Computed values

r2SCAN+rVV10 gives the band of the Si-O stretch of OH bonded to Si (the lower in wavenumber of 2 such; one mode per cell) at the reacting site after the step O-H* + Hf(MeCp)2Me(OMe) → O-Hf(MeCp)2(OMe)* + CH4 on alpha-cristobalite SiO2 (101) surface carrying 4.9 × 10¹⁴ single silanols/cm² (1.6 nm² cell) (remark: not checked against measurements; the product may have lower forms) an infrared intensity I⊥ (per cell, field perpendicular to the surface plane) of 72 km/mol. r2SCAN+rVV10 predicts that the band of the Si-H stretch of SiH2 bonded to N and O (the higher in wavenumber of 2 such; one mode per cell) at the reacting site before the step O-H* + O-SiH2(NEt2)* → (O)2SiH2* + HNEt2 (earlier: SiH2(NEt2)2 binds at O-H and loses NEt2 as HNEt2) on amorphous InGaZnO4 surface carrying 6.9 × 10¹⁴ OH/cm² (1.2 nm² cell) (remark: not checked against measurements; one small patch, and a learned potential made the glass) has an infrared intensity I⊥ (per cell, field perpendicular to the surface plane) of 0.9 km/mol. rev-vdW-DF2 predicts that the band of the up-and-down vibration of H bonded to three Ru (one mode per cell) at the reacting site after the step N2H4 → NHNH2* + H* (N2H4 dissociates at a bond to H) on bare Ru(0001) (1.0 nm² cell) (remark: not checked against measurements; the product may have lower forms) has an infrared intensity I⊥ (per cell, field perpendicular to the surface plane) of 0.2 km/mol. rev-vdW-DF2 gives the band of the bend of GeH bonded to Ge and two Si (2 modes per cell) at the reacting site before the step CH3* + H* → CH4(g) (at two bonded surface atoms (Ge-CH3 and Ge-H)) on Si(110) surface with all other sites capped by H (1.3 nm² cell) (remark: not checked against measurements) an infrared intensity I⊥ (per cell, field perpendicular to the surface plane) of 1.2 km/mol. rev-vdW-DF2 gives the band of the scissor of NH2 bonded to Hf and Si (mixed with the scissor of NH2 bonded to Hf; scissor of NH2 bonded to Si; 2 modes per cell) at the reacting site before the step N-H* + N-Hf(NH2)3* → (N)2Hf(NH2)2* + NH3 (earlier: HfCl4 binds at N-H and loses Cl as HCl, then NH3 replaces the grafted group's Cl with NH2, releasing HCl (three times)) on β-Si3N4(0001) with 6.0 NH2/nm² and 6.0 NH/nm² (1.5 nm² cell) (remark: not checked against measurements) an infrared intensity I⊥ (per cell, field perpendicular to the surface plane) of 2.9 km/mol. GGA-PBEsol gives the band of the scissor of CH2 bonded to C and N (mixed with the antisymmetric deformation of CH3 bonded to N; one mode per cell) at the reacting site after the step Ge-H* + Hf(NEtMe)4 → Ge-NEtMe* + HfH(NEtMe)3 on Ge(100)-(2×1), with one H on each dimer atom (1.3 nm² cell) (remark: not checked against measurements; the product may have lower forms) an infrared intensity I⊥ (per cell, field perpendicular to the surface plane) of 0.0 km/mol. r2SCAN+rVV10 gives the band of the skeletal bend at N bonded to two C, Hf and Si (mixed with the skeletal bend at Si bonded to two C, N and O; Hf-O stretch of O bonded to Hf and Si; one mode per cell) at the reacting site after the step O-H* + SiMe2(NMe2)2 → O-SiMe2(NMe2)* + HNMe2 on hydroxylated m-HfO2(-111) with 2.3 terminal and 2.3 bridging OH groups per nm² (1.3 nm² cell) (remark: not checked against measurements; the product may have lower forms) an infrared intensity I⊥ (per cell, field perpendicular to the surface plane) of 0.0 km/mol. GGA-PBEsol gives the band of the bend of OH bonded to two Al (the 3rd highest in wavenumber of 4 such; 4 modes per cell) at the reacting site after the step O-H* + MoCl5 → O-MoCl4* + HCl on hydroxylated α-Al2O3(0001) (15.3 bridging OH/nm²) (1.4 nm² cell) (remark: not checked against measurements; the product may have lower forms) an infrared intensity I⊥ (per cell, field perpendicular to the surface plane) of 83 km/mol. r2SCAN+rVV10 predicts that the band of the antisymmetric Si-N stretch of NH bonded to two Si (mixed with the Si-N stretch of NH2 bonded to Si; 3 modes per cell) on a-Si2N2O surface (1.7 NH2 nm⁻², 3.4 OH nm⁻², 3.4 NH nm⁻²) (1.2 nm² cell) (remark: not checked against measurements; one small patch, and a learned potential made the glass) has an infrared intensity I⊥ (per cell, field perpendicular to the surface plane) of 66 km/mol. r2SCAN+rVV10 gives the band of the scissor of NH2 bonded to Al (the lower in wavenumber of 2 such; 2 modes per cell) at the reacting site after the step N-H* + N-Hf(NH2)3* → (N)2Hf(NH2)2* + NH3 (earlier: HfCl4 binds at N-H and loses Cl as HCl, then NH3 replaces the grafted group's Cl with NH2, releasing HCl (three times)) on AlN(10-10) passivated with one NH2 group on every outermost Al and one H atom on every outermost N (0.9 nm² cell) (remark: not checked against measurements; the product may have lower forms) an infrared intensity I⊥ (per cell, field perpendicular to the surface plane) of 42 km/mol. r2SCAN+rVV10 gives the band of the less bonded S-H stretch of hydrogen-bonded SH2 bonded to Zn (one mode per cell) at the reacting site before the step S-H* + SiMe3(NMe2) → S-SiMe3* + HNMe2 on zinc-blende ZnS(110) with 1 ML of H2S (one per surface Zn), one-third dissociated into SH and H (1.2 nm² cell) (remark: not checked against measurements) an infrared intensity I⊥ (per cell, field perpendicular to the surface plane) of 0.3 km/mol. GGA-PBEsol gives the band of the rock of CH3 bonded to N (the 2nd highest in wavenumber of 4 such; one mode per cell) at the reacting site after the step SiMe3(NMe2) → SiMe3* + NMe2* on bare aluminum (111) substrate (1.1 nm² cell) (remark: not checked against measurements; the product may have lower forms) an infrared intensity I⊥ (per cell, field perpendicular to the surface plane) of 0.7 km/mol. GGA-PBEsol gives the band of the antisymmetric Hf-N stretch of N bonded to two C and Hf (mixed with the rock of CH3 bonded to N; one mode per cell) at the reacting site after the step O-H* + Hf(NMe2)4 → O-Hf(NMe2)3* + HNMe2 on hydroxylated MgO(111) surface (13.1 bridging OH/nm²) (0.9 nm² cell) (remark: not checked against measurements; the product may have lower forms) an infrared intensity I⊥ (per cell, field perpendicular to the surface plane) of 0.0 km/mol. GGA-PBEsol gives the band of the antisymmetric deformation of CH3 bonded to N (3 modes per cell) at the reacting site after the step SiMe3(NMe2) → SiMe3* + NMe2* on bare InAs(110) (1.6 nm² cell) (remark: not checked against measurements; the product may have lower forms) an infrared intensity I⊥ (per cell, field perpendicular to the surface plane) of 3.5 km/mol. rev-vdW-DF2 predicts that the band of the rock of CH3 bonded to O (2 modes per cell) at the reacting site before the step OMe* → O* + CH3* (earlier: OMe is adsorbed alone) on bare rhodium (111) substrate (1.0 nm² cell) (remark: not checked against measurements) has an infrared intensity I⊥ (per cell, field perpendicular to the surface plane) of 0.0 km/mol. rev-vdW-DF2 predicts that the band of the symmetric Si-C stretch of CH3 bonded to Si (one mode per cell) at the reacting site after the step SiMe3(NMe2) → SiMe3* + NMe2* on adsorbate-free monoclinic ZrO2(-111) (1.3 nm² cell) (remark: not checked against measurements; the product may have lower forms) has an infrared intensity I⊥ (per cell, field perpendicular to the surface plane) of 0.3 km/mol.